Formula; Symmetry; System; Functional; Remark; Result
gas-phase reaction HCl + cyclo[OSiH2OSiH2OSiH2OSiH2] → HOSiH2OSiH2OSiH2OSiH2Cl; -; "second reactant: a molecular model of a siloxane ring of four Si; surface modeled: silica"; transition-state theory with Eckart tunneling on r2SCAN-D4//ωB97X-D3(BJ); "not checked against measurements; part of the path wasn't followed, so the barrier may be higher"; "log10 of the high-pressure-limit rate constant (cm³ molecule⁻¹ s⁻¹) at 100 °C -24.2; log10 of the high-pressure-limit rate constant (cm³ molecule⁻¹ s⁻¹) at 200 °C -21.8; log10 of the high-pressure-limit rate constant (cm³ molecule⁻¹ s⁻¹) at 300 °C -20.3; log10 of the high-pressure-limit rate constant (cm³ molecule⁻¹ s⁻¹) at 400 °C -19.1"
GaN (gallium nitride); -; Al–N defect pair (Al_{Ga}–N_{i}), charge +2, spin 1/2, about C1 symmetry, nucleus: Ga with 4 N at 1.88 to 2.12 Å, 2.62 Å from the atom with the most spin; HSE; -; "⁶⁹Ga nuclear quadrupole coupling eQV_zz/h 80.9 MHz; quadrupole asymmetry parameter 0.07; Voronoi spin population of the atom 0.021 electrons; integrated s spin density inside the atomic PAW sphere 0.002 electrons; integrated p spin density inside the atomic PAW sphere 0.015 electrons; Nd↑ − Nd↓ in the atom's PAW sphere 0.006 electrons"
isolated system of one neutral boron atom and one neutral zinc atom; -; lowest state found, E(AB) − E(A) − E(B); scalar-relativistic ωB97M-V; not checked against measurements; "interaction energy at a separation of 0.35 Å 852.9 eV; interaction energy at a separation of 0.4 Å 616.8 eV; interaction energy at a separation of 0.45 Å 452.7 eV; interaction energy at a separation of 0.5 Å 332.9 eV; interaction energy at a separation of 0.6 Å 180.8 eV; interaction energy at a separation of 0.7 Å 103.0 eV"
clean (111) surface of rhodium; -; "surface Rh atom (bonded to 9 Rh, and to N of the adsorbate; 0.1 Å above the adsorbate-free surface's top heavy atom; one of 3 alike) beside intact adsorbed N2O, coverage = 1.01/nm2"; r2SCAN ΔSCF on r2SCAN+rVV10 geometries; at best metastable, as a reacted form is lower; "Fermi-referenced Rh 3d5/2 XPS binding energy calibrated to a single measured peak 307.05 eV; XPS chemical shift of Rh 3d5/2 from the substrate component -0.17 eV; ΔBE_initial(Rh 3d5/2) vs. substrate peak -0.28 eV; final-state contribution to the Rh 3d5/2 core-level shift relative to the substrate peak 0.11 eV"
the reaction Ti(C2H5)(CH3)Cl2* + H* → Ti(CH3)Cl2* + C2H6* on Al-terminated γ-TiAl(110); -; -; rev-vdW-DF2; this method puts whole depositions too far uphill; reaction energy at infinite separation of the adsorbed species 0.17 eV
O2 on the Al-terminated (100) surface of RuAl; -; -; optB88-vdW//rev-vdW-DF2; the same calculation in rev-vdW-DF2 missed its lab check on binding energies; "harmonic ΔG_ads at 200 °C, 10 Pa -2.44 eV; harmonic ΔG_ads at 300 °C, 10 Pa -2.20 eV; harmonic ΔG_ads at 400 °C, 10 Pa -1.97 eV"
gas-phase reaction GaMe2(OMe) → GaMe2 + OMe; -; -; r2SCAN-D4//PBE0-D3(BJ); not checked against measurements; bond strength as the dissociation enthalpy at T = 298 K 374.5 kJ/mol
monoclinic HfO2; P21/c; C on O's site next to C on O's site, charge +1, at a 3-fold site of O, C1 symmetry, local vibrational mode: the only one, mainly a stretch of C-C; r²SCAN; its lab check passed, but had no case like this; "harm. freq. 1634 1/cm; harmonic frequency with both ¹²C atoms of the defect replaced by ¹³C 1569 1/cm"
InGaZnO4 (amorphous); -; "Zn atom (bonded to 4 O; 3.55 Å from the defect) at an O vacancy holding one H (charge +1; as H on metal; the missing O was bonded to 1 Ga and 2 Zn; nearest metals Zn at 1.8 Å, Zn at 2.6 Å, Ga at 3.5 Å, Zn at 3.6 Å and Zn at 3.6 Å)"; LAK on r2SCAN geometries; "such values missed their lab check; a learned potential made the glass; includes a lasting rearrangement of the glass"; ⁶⁷Zn C_Q 37.8 MHz
Si(100)-(2×1), with one H on each dimer atom; -; gain peak (mostly the umbrella of CH3 bonded to C) in the infrared difference spectrum (after less before, reacting groups only, field normal to the surface, 20 cm-1 line width) of the step Si-H* + Hf(NEtMe)4 → Si-NEtMe* + HfH(NEtMe)3, 1.2 nm² cell; r2SCAN+rVV10; the product may have lower forms; harm. freq. 1389 1/cm
SiH(NMe2)3 adsorbed on amorphous SiO2 with 4.1 OH per nm²; -; molecularly adsorbed at 0.69 per nm²; ωB97M-V//r2SCAN+rVV10; "the same calculation in r2SCAN+rVV10 missed its lab check; one small patch, and a learned potential made the glass; the surface is metastable, as it has a lower form"; adsorption energy (negative if bound) -1.24 eV
a-InZnO (In:Zn = 1:5); -; Zn atom (bonded to 4 O at 1.98 to 2.13 Å), melt-quench model no. 1, without defects; r2SCAN with semicore states; "such values missed their lab check; a learned potential made the glass"; ⁶⁷Zn C_Q 22.2 MHz